Computed values

[optB88-vdW//rev-vdW-DF2] reaction CH3* → CH2* + H* on Al-terminated γ-TiAl(110) precovered with 10.2 CH3 per nm², slab cell with a surface area of 1.37 nm² (remark: the same calculation in rev-vdW-DF2 missed its lab check on clean surfaces' barriers; the layer has a lower arrangement that the search missed; the surface itself rearranges; counts from the reactant's rearranged layer; the top may be too high, as its layer is in a higher form than the reactant's; may include a further rebuilding of the surface): ETS(covered) − ETS(clean), both relative to the gas phase = 0.12 eV
[RPBE//rev-vdW-DF2] reaction Rh(hfac)(CO)2* + O* → Rh(hfac)(CO)* + CO2* on Rh(211) precovered with 5.6 O per nm², 1.78 nm² cell, hfac: hexafluoroacetylacetonate (remark: the barrier may be too high, as the path starts above the reactants' lowest state; the clean surface's value is doubtful; the barrier may be too low, as DFT didn't follow the whole path; it binds differently on the clean surface; the clean surface's cell may differ in width): ETS(covered) − ETS(clean), both relative to the gas phase = 3.08 eV
[rev-vdW-DF2] the reaction Ru(cymene)(chd)* → Ru(cyclo[C(CH(CH2)(CH3))CHCHC(CH3)CHCH])(chd)* + H* on Ru(10-15) precovered with 5.9 O per nm², 1.69 nm² cell, chd: 1,3-cyclohexadiene, cymene: p-cymene (remark: this method missed its lab check on clean surfaces' barriers; the layer rearranges into a higher form than its reference, and a lower one may exist; the search may have missed a lower arrangement of the layer; the clean surface was searched harder than the layer): ETS(covered) − ETS(clean), both relative to the gas phase = 2.32 eV
[r²SCAN+rVV10//rev-vdW-DF2] Si3H8* → SiH3SiHSiH3* + H* on Si-terminated IrSi(011) (b < a < c) with 5.1 F nm⁻² preadsorbed, slab cell with a surface area of 1.57 nm² (remark: the same calculation in rev-vdW-DF2 missed its lab check on clean surfaces' barriers; the saddle is mainly another motion than the bond's breaking; the clean surface's value is doubtful): ETS(covered) − ETS(clean), both relative to the gas phase = -0.27 eV
[r²SCAN+rVV10//rev-vdW-DF2] reaction CoCp(CO)2* → Co(cyclo[CCHCHCHCH])(CO)2* + H* on Co/Si-terminated CoSi(100) precovered with 14.1 Si per nm², slab cell with a surface area of 1.56 nm² (remark: the same calculation in rev-vdW-DF2 missed its lab check on clean surfaces' barriers; the barrier may be too high, as the path starts above the reactants' lowest state; the surface itself rearranges; the slab's lower magnetic state isn't used; it binds differently on the clean surface): ETS(covered) − ETS(clean), both relative to the gas phase = 2.50 eV
[optB88-vdW//rev-vdW-DF2] reaction HI* → H* + I* on Mo(110) precovered with 2.3 (Cp) per nm², slab cell with a surface area of 1.75 nm² (remark: the same calculation in rev-vdW-DF2 missed its lab check on clean surfaces' barriers; the clean surface was searched harder than the layer; the saddle is mainly another motion than the bond's breaking; the clean surface's cell may differ in width; the clean surface's value is doubtful): ETS(covered) − ETS(clean), both relative to the gas phase = 0.00 eV
[rev-vdW-DF2] decomposition of WOF4* to WF4* + O* over silicon-terminated tetragonal WSi2(112) with preadsorbed tungsten (18.5 atoms/nm²), slab cell with a surface area of 1.24 nm² (remark: this method missed its lab check on clean surfaces' barriers; the barrier may be too high, as the path starts above the reactants' lowest state; the surface itself rearranges; the layer is metastable; it binds differently on the clean surface; the clean surface's value is doubtful; further bonds break past the saddle): ETS(covered) − ETS(clean), both relative to the gas phase = -5.35 eV
[optB88-vdW//rev-vdW-DF2] elementary step Ir(CH2CHCH2)(CO)3* + O* ⟶ Ir(CH2CHCH)(CO)3* + OH* on O-precovered Ir(111) at 7.4 O per nm², slab cell with a surface area of 1.61 nm² (remark: the same calculation in rev-vdW-DF2 missed its lab check on clean surfaces' barriers; the barrier may be far too high, as the path may not begin at the reactant's lowest pose; the clean surface was searched harder than the layer; the clean surface's cell may differ in width; it binds differently on the clean surface): ETS(covered) − ETS(clean), both relative to the gas phase = 2.24 eV